Simulation summary

[MACE-MPA-0 (machine-learned potential)] monoclinic Ti2W5 [C2/m]: Hill shear modulus = 101.0 GPa, E_VRH = 267.1 GPa, ν_VRH = 0.321, isotropic aggregate V_P = 5.070 km s⁻¹, transverse elastic wave velocity in the polycrystal = 2.601 km s⁻¹, elastic-constant Debye temperature T_D = 343.4 K
[PET-OMat-S (machine-learned potential)] orthorhombic ScTi3Si2 [Fmm2]: Hill shear modulus = 74.45 GPa, E_VRH = 184.3 GPa, ν_VRH = 0.238, isotropic aggregate V_P = 7.279 km s⁻¹, transverse elastic wave velocity in the polycrystal = 4.269 km s⁻¹, elastic-constant Debye temperature T_D = 552.6 K
[r2SCAN] Tl2MnGeTe4 [I-42m]: Hill shear modulus = 11.87 GPa, E_VRH = 30.58 GPa, maximum spin magnetic moment on a single atom = 4.497 Bohr magnetons, ν_VRH = 0.287, isotropic aggregate V_P = 2.428 km s⁻¹, transverse elastic wave velocity in the polycrystal = 1.326 km s⁻¹
[PBEsol] Li3BrI2 [Imm2]: Hill shear modulus = 5.23 GPa, E_VRH = 14.29 GPa, ν_VRH = 0.364, isotropic aggregate V_P = 2.702 km s⁻¹, transverse elastic wave velocity in the polycrystal = 1.247 km s⁻¹
[MACE-MPA-0+D3(BJ) (machine-learned potential)] NaTlHg2Sb2 [P-3m1]: Hill shear modulus = 13.44 GPa, E_VRH = 34.98 GPa, single-crystal elastic constant C11 = 68.45 GPa, single-crystal elastic constant C12 = 34.93 GPa, single-crystal elastic constant C13 = 22.26 GPa, single-crystal elastic constant C33 = 23.39 GPa
[PET-OMat-S (machine-learned potential)] Ta2W2Co [I4/mmm], on the lattice of Ta2W2Ru: Hill shear modulus = 69.62 GPa, E_VRH = 187.0 GPa, single-crystal elastic constant C11 = 309.5 GPa, single-crystal elastic constant C12 = 163.2 GPa, single-crystal elastic constant C13 = 150.3 GPa, single-crystal elastic constant C33 = 250.3 GPa
[BEEF-vdW] cristobalite-type germania [P41212]: Hill shear modulus = 25.55 GPa, E_VRH = 57.50 GPa, single-crystal elastic constant C11 = 63.93 GPa, single-crystal elastic constant C12 = 5.48 GPa, single-crystal elastic constant C13 = 14.79 GPa [measured: GeO2 (amorphous): shear modulus 18 GPa; GeO2 (amorphous, vitreous): Young's modulus 45 GPa (77 K)]
[PET-OMat-S+D3(BJ) (machine-learned potential)] triclinic C3Se8 [P-1]: Hill shear modulus = 8.36 GPa, E_VRH = 21.53 GPa, ν_VRH = 0.287
[PET-OMat-S (machine-learned potential)] orthorhombic CoPd3 [Cmmm]: Hill shear modulus = 63.51 GPa, E_VRH = 166.7 GPa, ν_VRH = 0.312, isotropic aggregate V_P = 4.620 km s⁻¹, transverse elastic wave velocity in the polycrystal = 2.414 km s⁻¹, elastic-constant Debye temperature T_D = 330.4 K
[r2SCAN] CsPbI3 [Cmcm]: Hill shear modulus = 6.47 GPa, E_VRH = 16.93 GPa, total energy with respect to the Pnma structure = 12.84 meV per atom, ν_VRH = 0.308, isotropic aggregate V_P = 2.142 km s⁻¹
[PET-OMat-S (machine-learned potential)] Cu7In [Fm-3m]: Hill shear modulus = 40.24 GPa, E_VRH = 108.7 GPa, single-crystal elastic constant C11 = 149.5 GPa, single-crystal elastic constant C12 = 107.7 GPa, single-crystal elastic constant C44 = 62.24 GPa, ν_VRH = 0.351
[PET-OMat-S (machine-learned potential)] rhombohedral IrNi2Ge4 [R-3m]: Hill shear modulus = 51.11 GPa, E_VRH = 135.7 GPa, single-crystal elastic constant C11 = 182.7 GPa, single-crystal elastic constant C12 = 125.5 GPa, single-crystal elastic constant C13 = 74.28 GPa, single-crystal elastic constant C33 = 268.4 GPa
[EAM (force field)] ZrMo3 [Fm-3m], on the lattice of TiMo3: Hill shear modulus = 108.0 GPa, E_VRH = 286.6 GPa, single-crystal elastic constant C11 = 411.2 GPa, single-crystal elastic constant C12 = 210.1 GPa, single-crystal elastic constant C44 = 113.2 GPa, ν_VRH = 0.328
[PET-OMat-S (machine-learned potential)] tetragonal CuHg2GaTe4 [I-42m]: Hill shear modulus = 16.82 GPa, E_VRH = 44.12 GPa, single-crystal elastic constant C11 = 52.69 GPa, single-crystal elastic constant C12 = 30.87 GPa, single-crystal elastic constant C13 = 33.15 GPa, single-crystal elastic constant C33 = 51.68 GPa
[SevenNet-l3i5 (machine-learned potential)] AgNi2SbTe4 [I-42m]: Hill shear modulus = 5.94 GPa, E_VRH = 17.25 GPa, single-crystal elastic constant C11 = 65.00 GPa, single-crystal elastic constant C12 = 56.25 GPa, single-crystal elastic constant C13 = 55.44 GPa, single-crystal elastic constant C33 = 69.30 GPa
[MACE-MPA-0 (machine-learned potential)] trigonal Co2Cu7 [P-31m]: Hill shear modulus = 57.17 GPa, E_VRH = 150.8 GPa, single-crystal elastic constant C11 = 241.7 GPa, single-crystal elastic constant C12 = 108.2 GPa, single-crystal elastic constant C13 = 73.47 GPa, single-crystal elastic constant C33 = 258.3 GPa
[EAM (force field)] hexagonal Pt5Cu [P-6m2]: Hill shear modulus = 55.24 GPa, E_VRH = 153.4 GPa, single-crystal elastic constant C11 = 359.9 GPa, single-crystal elastic constant C12 = 231.1 GPa, single-crystal elastic constant C13 = 167.3 GPa, single-crystal elastic constant C33 = 264.1 GPa
[MACE-MPA-0 (machine-learned potential)] monoclinic Hf2SnSiO8 [P2/m]: Hill shear modulus = 96.09 GPa, E_VRH = 248.1 GPa, ν_VRH = 0.291, isotropic aggregate V_P = 6.534 km s⁻¹, transverse elastic wave velocity in the polycrystal = 3.546 km s⁻¹, elastic-constant Debye temperature T_D = 522.8 K
[SevenNet-l3i5 (machine-learned potential)] rhombohedral RuGaCl6 [R-3]: Hill shear modulus = 23.77 GPa, E_VRH = 58.93 GPa, single-crystal elastic constant C11 = 62.37 GPa, single-crystal elastic constant C12 = 16.52 GPa, single-crystal elastic constant C13 = 26.85 GPa, single-crystal elastic constant C33 = 80.15 GPa
[PBEsol] CsBe2I5 [C2]: Hill shear modulus = 6.16 GPa, E_VRH = 15.31 GPa, ν_VRH = 0.243, isotropic aggregate V_P = 2.018 km s⁻¹, transverse elastic wave velocity in the polycrystal = 1.175 km s⁻¹
[MACE-MPA-0 (machine-learned potential)] tetragonal Y4AgZn [P4/mmm]: Hill shear modulus = 24.83 GPa, E_VRH = 63.77 GPa, single-crystal elastic constant C11 = 80.62 GPa, single-crystal elastic constant C12 = 30.10 GPa, single-crystal elastic constant C13 = 38.47 GPa, single-crystal elastic constant C33 = 68.18 GPa
[PET-OMat-S (machine-learned potential)] monoclinic Hf3TiRh4Ge4 [Pm]: Hill shear modulus = 62.63 GPa, E_VRH = 167.3 GPa, ν_VRH = 0.335, isotropic aggregate V_P = 4.819 km s⁻¹, transverse elastic wave velocity in the polycrystal = 2.399 km s⁻¹, elastic-constant Debye temperature T_D = 315.8 K
[MACE-MPA-0 (machine-learned potential)] monoclinic Y2CoIr2Pd [C2/m] (remark: not the ground state): Hill shear modulus = 47.09 GPa, E_VRH = 126.6 GPa, ν_VRH = 0.344, isotropic aggregate V_P = 4.196 km s⁻¹, transverse elastic wave velocity in the polycrystal = 2.045 km s⁻¹, elastic-constant Debye temperature T_D = 261.6 K
[PET-MAD-S 1.6 (machine-learned potential)] tetragonal HfPd9Sn2 [P4/mmm]: Hill shear modulus = 59.98 GPa, E_VRH = 158.0 GPa, single-crystal elastic constant C11 = 210.6 GPa, single-crystal elastic constant C12 = 114.3 GPa, single-crystal elastic constant C13 = 110.5 GPa, single-crystal elastic constant C33 = 206.6 GPa
[PBEsol] monoclinic Ba2Zn2Ge [C2/c] (remark: doubtful: the cells may differ in a second way, such as a distortion that only some of them made, so their differences needn't come from the stated change): Hill shear modulus = 11.30 GPa, E_VRH = 30.34 GPa
[MACE-MPA-0 (machine-learned potential)] hexagonal NbAu2 [P6/mmm]: Hill shear modulus = 62.31 GPa, E_VRH = 168.9 GPa, single-crystal elastic constant C11 = 298.5 GPa, single-crystal elastic constant C12 = 168.8 GPa, single-crystal elastic constant C13 = 108.5 GPa, single-crystal elastic constant C33 = 378.1 GPa
[PET-MAD-S 1.6 (machine-learned potential)] tetragonal K3CuS2 [I41/amd]: Hill shear modulus = 7.90 GPa, E_VRH = 20.94 GPa, ν_VRH = 0.324, isotropic aggregate V_P = 3.577 km s⁻¹, transverse elastic wave velocity in the polycrystal = 1.824 km s⁻¹, elastic-constant Debye temperature T_D = 199.1 K
[PBEsol] tetragonal Mn2FeSi [I4/mmm] (remark: doubtful): Hill shear modulus = 127.4 GPa, E_VRH = 323.4 GPa, single-crystal elastic constant C11 = 421.5 GPa, single-crystal elastic constant C12 = 108.3 GPa, single-crystal elastic constant C13 = 174.4 GPa, single-crystal elastic constant C33 = 343.2 GPa
[PET-OMat-S (machine-learned potential)] orthorhombic Mg4NiRhPd2Sb4 [I222]: Hill shear modulus = 21.89 GPa, E_VRH = 59.63 GPa, ν_VRH = 0.362, isotropic aggregate V_P = 3.909 km s⁻¹, transverse elastic wave velocity in the polycrystal = 1.816 km s⁻¹, elastic-constant Debye temperature T_D = 224.4 K
[PBEsol] cubic LaO2 [Fm-3m]: Hill shear modulus = 23.46 GPa, E_VRH = 66.27 GPa, ν_VRH = 0.412
[MACE-MPA-0 (machine-learned potential)] cubic ZrRuFeAl [F-43m]: Hill shear modulus = 88.08 GPa, E_VRH = 223.7 GPa, single-crystal elastic constant C11 = 286.8 GPa, single-crystal elastic constant C12 = 99.67 GPa, single-crystal elastic constant C44 = 84.60 GPa, ν_VRH = 0.270
[PET-OMat-S (machine-learned potential)] Co4CdIn3 [P4/mmm], on the lattice of Co4ZnIn3: Hill shear modulus = 63.70 GPa, E_VRH = 169.3 GPa, single-crystal elastic constant C11 = 206.3 GPa, single-crystal elastic constant C12 = 147.2 GPa, single-crystal elastic constant C13 = 141.2 GPa, single-crystal elastic constant C33 = 216.8 GPa